Computed values

Compound & Case & Theory & Remark & Result \\
\hline
gas-phase dissociation 1,3-C4F6 → CF2CFCCF2 + F & parent molecule: hexafluoro-1,3-butadiene & CCSD(T)//ωB97X-D3(BJ) & not checked against measurements & 0 K bond dissociation energy 4.67 eV \\
monoclinic HfO$_{2}$ & $\mathrm{Ag_{i}}$ center, minimum-energy configuration at every charge state & HSE & the supercell may bias an open shell's anisotropy; not checked against measurements & Fermi level above E$_{V}$ at which the stable charge state changes between +3 and +2, for a hydrostatic volume change of -1.5% 1.082 eV; Fermi level above E$_{V}$ at which the stable charge state changes between +3 and +2, for a hydrostatic volume change of +1.5% 1.118 eV; CTL (+3/+2) referenced to the valence band edge, -2% in-plane biaxial strain on (001) 1.064 eV; CTL (+3/+2) referenced to the valence band edge, +2% in-plane biaxial strain on (001) 1.176 eV; (+3/+2) charge transition level above the VBM at -1% strain under uniaxial stress along [100] 1.090 eV; (+3/+2) charge transition level above the VBM at +1% strain under uniaxial stress along [100] 1.095 eV \\